Q: What does hybrid DFT (HSE06) give for N on O's site near the interface of amorphous HfO2 on amorphous InGa3Zn2O8 (0.1 Å into the amorphous InGa3Zn2O8 from interface 1, at a site bonded to 2 Hf + 1 In) (remark: one site in one model; one charge is only metastable; the glass itself may hold the carrier; includes a wider rearrangement of the stack; not converged with the cell's size; its depth differs with its charge; this method missed its lab check; includes rebonding)?
A: The vertical level above valence band of amorphous InGa3Zn2O8 (charge +1 to +2) is 1.36 eV, the relaxation energy after the vertical transition (charge +1 to +2) is 1.99 eV and the mass-weighted displacement ΔQ between the charge states (+2/+1) is 15.4 amu^½ Å.